Computed values

GaAs (gallium monoarsenide), nearest-neighbor B_Ga–V_Ga pair, charge -1, Cs symmetry, local vibrational mode: the highest of 3, mainly a stretch of As-B by r2SCAN → Δω_harm (¹¹B→¹⁰B at defect B) 22.7 1/cm